First-principles data

indium gallium oxide (amorphous, 2 In per 1 Ga), In atom (bonded to 6 O; 2.77 Å from the defect) at interstitial H (charge -1; as a hydroxyl; nearest metals Ga at 2.3 Å, Ga at 2.4 Å, In at 2.6 Å, In at 2.8 Å and Ga at 3.0 Å)
functional: HSE06 on r2SCAN geometries
remark: such values missed their lab check, which had only other elements; a learned potential made the glass; it may ionize in a larger cell; metals trap two of the electrons, and in HSE06 such forms are almost never as stable as charge +1; includes a lasting rearrangement of the glass
¹¹⁵In quadrupole coupling C_Q (eQV_zz/h): -221 MHz